Simulation summary

- Ba2Sc4HfZrO12 [Pm]: PBE (remark: doubtful: it includes the strain energy of another functional's geometry) energy of mixing from BaSc2HfO6 and BaSc2ZrO6 in the Pmc21 structure 0.020 meV/atom